DFT results

Q: What does r2SCAN+D3(BJ) give for a sheet of AsP [P21/m] (2 layers)?
A: The electron affinity is 4.27 eV.

Task: estimate the LDA result for the CaAuAs(11-20) surface [P6₃mc] (8.8 Å film).
Answer: electron affinity 3.95 eV

Q: What does PBEsol give for the dicalcium silicate(001) surface [C2/c] (14.9 Å film)?
A: The electron affinity is 2.46 eV.

Task: estimate the TASK result for the ordered LiBa₀.₅Sr₀.₅Sb(11-20) surface [P-3m1] (9.7 Å film).
Answer: electron affinity 1.04 eV

Q: What does PBEsol give for a neutral vacancy on the S sublattice (V_{S}) (site 6 of 9) in a sheet of ordered W₀.₄Mo₀.₆S₁.₈Se₀.₂ (30-atom cell) (remark: doubtful)?
A: The electron affinity is 4.61 eV.

Task: estimate the HISS result for the SnZnGe₂O₆(010) surface [C2/c] (10.2 Å film).
Answer: electron affinity 3.47 eV

Task: estimate the N12 result for the (11-20) surface of BaCuSb [P63/mmc] (4.5 Å film).
Answer: electron affinity 2.10 eV

Task: estimate the HSE06 result for the ordered ZnS₀.₂Se₀.₆Te₀.₂(11-20) surface [R3m] (8.0 Å film).
Answer: electron affinity 3.38 eV

Q: What does r2SCAN give for the PbSnS₂(010) surface [Pmmn] (5.8 Å film)?
A: The electron affinity is 2.77 eV.

Q: What does LDA give for a two-dimensional (2D) nanosheet of ordered In₀.₂₅Ga₀.₇₅Te₀.₅Se₀.₅ [Cm] (2 layers) (remark: doubtful)?
A: The electron affinity is 5.05 eV.

Q: What does PBEsol+D3 give for the ordered In₀.₈Ga₀.₂As(100) surface [I-4] (9.5 Å film)?
A: The electron affinity is 3.87 eV.

Task: estimate the HSE06 result for the Mg₂AuGaSe₄(100) surface [I-42m] (8.9 Å film).
Answer: electron affinity 4.44 eV